Simulation summary

compound & space group & method & formation energy [eV per atom] \\
\hline
SrCa3Mn8O16 & P1 & r2SCAN+U & -2.42 \\
Lu$_{2}$SrS$_{4}$ & Pnma & r2SCAN+rVV10 & -2.44 \\